Computed values

r2SCAN meta-GGA run on intermetallic AgAl₇ (#166) finished: Bader volume averaged over Ag sites = 18.8 Å3, Bader volume averaged over Al sites = 15.7 Å3